Task: estimate the r2SCAN+rVV10 result for BSe (space group R3m).
Answer: elastic constant C11 266 GPa, elastic constant C12 39.6 GPa, elastic constant C13 6.6 GPa, elastic constant C33 34.1 GPa, elastic constant C44 9.4 GPa and elastic constant C14 2.5 GPa